Computed values

rev-vdW-DF2 predicts that a substitutional H atom in the top layer of Pt(111) (H at the vacancy edge, cost of creating the vacancy included) (remark: this method missed its lab check on pure metals) has a substitution energy (H taken from gaseous ½ H2, Pt returned to solid Pt) of 0.49 eV and a segregation energy (from the like site 4.6 Å deep, negative if this site is favored) of -0.19 eV.
rev-vdW-DF2 predicts that In in place of one Ni atom 3.4 Å below the ferromagnetic Ni(100) surface (remark: this method missed its lab check on pure metals) has a substitution energy (In taken from gaseous InH3 minus 3/2 H2, Ni returned to ferromagnetic solid Ni) of -1.83 eV and a segregation energy (from the like site 5.2 Å deep, negative if this site is favored) of 0.01 eV.
PBEsol on r2SCAN geometries predicts that beryllium in place of an tantalum atom in amorphous Ta40W35Si25 (averaged over sites) (remark: not checked against measurements; a learned potential made the glass; only 2 sites gave a value) has a substitution energy (against bulk Be and bulk Ta) of 1.04 eV.
BEEF-vdW on rescaled rev-vdW-DF2 geometries predicts that one Pt atom replacing an Si atom in the topmost plane of the tetragonal MoSi2(110) surface terminated by both Mo and Si (remark: the same calculation in rev-vdW-DF2 missed its lab check on pure metals) has a substitution energy (Pt taken from solid Pt, Si returned to solid Si) of -0.59 eV and a segregation energy (from the like site 4.5 Å deep, negative if this site is favored) of -2.96 eV.
RPBE on r2SCAN geometries predicts that bismuth in place of an zirconium atom in amorphous ZrB2 (averaged over sites) (remark: not checked against measurements; a learned potential made the glass) has a substitution energy (against bulk Bi and bulk Zr) of 4.64 eV.
RPBE on rescaled rev-vdW-DF2 geometries gives Nb_Si in CoSi2(110) (Co/Si-terminated, site depth 3.8 Å) (remark: the same calculation in rev-vdW-DF2 missed its lab check on pure metals) a substitution energy (Nb taken from solid Nb, Si returned to solid Si) of 0.41 eV.
RPBE on rescaled rev-vdW-DF2 geometries predicts that a substitutional P atom in the top layer of Ru(10-11) (remark: the same calculation in rev-vdW-DF2 missed its lab check on pure metals) has a substitution energy (P taken from gaseous PH3 minus 3/2 H2, Ru returned to solid Ru) of -1.58 eV and a segregation energy (from the like site 4.4 Å deep, negative if this site is favored) of -2.23 eV.
PBEsol on r2SCAN geometries gives K on Ta's site in amorphous Ta50C25N25 (mean over sites) (remark: not checked against measurements; a learned potential made the glass) a substitution energy (against bulk K and bulk Ta) of 4.85 eV.
RPBE on rescaled rev-vdW-DF2 geometries predicts that Sc in place of one Pd atom 3.9 Å below the Pd(100) surface (remark: the same calculation in rev-vdW-DF2 missed its lab check on pure metals) has a substitution energy (Sc taken from solid Sc, Pd returned to solid Pd) of -3.61 eV.
BEEF-vdW on rescaled rev-vdW-DF2 geometries gives one Mg atom filling a single Ni vacancy 0.1 Å beneath the Ni/Si-terminated (010) facet of NiSi (axis convention b < a < c) (remark: the same calculation in rev-vdW-DF2 missed its lab check on pure metals; metastable, as a structure with a displaced host atom lies lower) a substitution energy (Mg taken from solid Mg, Ni returned to ferromagnetic solid Ni) of 0.19 eV and a segregation energy (from the like site 5.0 Å deep, negative if this site is favored) of -2.26 eV.
BEEF-vdW on rescaled rev-vdW-DF2 geometries gives Ti on one N site 4.3 Å below the TiN(100) surface (Ti moves off-site on relaxation) (remark: the same calculation in rev-vdW-DF2 missed its lab check on pure metals; run without spin, though it may be magnetic) a substitution energy (Ti taken from solid Ti, N returned to gaseous NH3 minus 3/2 H2) of 8.37 eV.
RPBE on rescaled rev-vdW-DF2 geometries gives Sc in place of one W atom in the top plane of the W(100) surface (remark: the same calculation in rev-vdW-DF2 missed its lab check on pure metals) a substitution energy (Sc taken from solid Sc, W returned to solid W) of -1.92 eV and a segregation energy (from the like site 4.6 Å deep, negative if this site is favored) of -2.70 eV.